Calculated properties

monoclinic magnesium silicide (MgSi) (P21/m, no. 11), dilute Zn dopant
functional: DFT (r2SCAN)
solution energy of Zn: -0.01 eV
Zn dissolution enthalpy under solute-saturated conditions: 0.09 eV
change in supercell volume due to one Zn atom: 0.7 Å^3

hexagonal scandium silicide (Sc3Si5) (P-62m, no. 189), dilute Zn dopant
functional: DFT (r2SCAN)
solution energy of Zn: -0.15 eV
Zn dissolution enthalpy under solute-saturated conditions: -0.09 eV
change in supercell volume due to one Zn atom: 3.3 Å^3

orthorhombic ordered TiGe1.5Si0.5 (Pmma, no. 51), dilute Zn dopant
functional: DFT (r2SCAN)
solution energy of Zn: -0.49 eV
Zn dissolution enthalpy under solute-saturated conditions: -0.49 eV
change in supercell volume due to one Zn atom: -0.5 Å^3

monoclinic magnesium nickel silicide (MgNiSi2) (P21/m, no. 11), dilute Zn dopant
functional: DFT (r2SCAN)
solution energy of Zn: 0.49 eV
Zn dissolution enthalpy under solute-saturated conditions: 0.63 eV
change in supercell volume due to one Zn atom: 3.0 Å^3

Fe3Ir2 (C2/m), dilute Zn solute
functional: DFT (r2SCAN)
solution energy of Zn: -0.19 eV
Zn dissolution enthalpy under solute-saturated conditions: 0.13 eV
change in supercell volume due to one Zn atom: 1.6 Å^3

cubic intermetallic FeCo7 (Fm-3m, no. 225), dilute Zn dopant
functional: DFT (r2SCAN)
solution energy of Zn: 0.02 eV
Zn dissolution enthalpy under solute-saturated conditions: 0.14 eV
change in supercell volume due to one Zn atom: 1.1 Å^3

trigonal intermetallic Co7Ni2 (P-31m, no. 162), dilute Zn dopant
functional: DFT (r2SCAN)
solution energy of Zn: -0.03 eV
Zn dissolution enthalpy under solute-saturated conditions: 0.39 eV
change in supercell volume due to one Zn atom: 2.7 Å^3

cubic intermetallic TiCr2 (Fd-3m, no. 227), dilute Zn dopant
functional: DFT (r2SCAN)
solution energy of Zn: 0.70 eV
Zn dissolution enthalpy under solute-saturated conditions: 1.24 eV
change in supercell volume due to one Zn atom: 2.5 Å^3

cubic ordered Hf0.25Zr0.75C (Pm-3m, no. 221), dilute Zn dopant
functional: DFT (r2SCAN)
solution energy of Zn: 2.62 eV
Zn dissolution enthalpy under solute-saturated conditions: 2.85 eV
change in supercell volume due to one Zn atom: 11.5 Å^3

cubic intermetallic TiW3 (Fm-3m, no. 225), dilute Zn dopant
functional: DFT (r2SCAN)
solution energy of Zn: 0.33 eV
Zn dissolution enthalpy under solute-saturated conditions: 0.87 eV
change in supercell volume due to one Zn atom: -0.9 Å^3